First-principles data

Formula	Case	Method	Remark	Reaction energy at infinite separation of the adsorbed species [eV]
bond scission of adsorbed CH2NC that gives CHNC* and H* on molybdenum (111)	-	rev-vdW-DF2	not checked against measurements	-0.32
TaNI4* dissociation into TaI4* and N* on the N-terminated ε-TaN(10-11) surface	-	RPBE//rev-vdW-DF2	this method puts whole depositions too far uphill	0.62
bond scission of adsorbed CH2C(CH)O that gives CH2C(C)O* and H* on platinum (111)	-	rev-vdW-DF2	not checked against measurements	-0.04
decomposition of adsorbed RhO(hfac) to adsorbed RhO and adsorbed hfac on Rh(211)	hfac: hexafluoroacetylacetonate	r2SCAN+rVV10//rev-vdW-DF2	this method puts whole depositions too far uphill; the slab's lower magnetic state isn't used	-0.18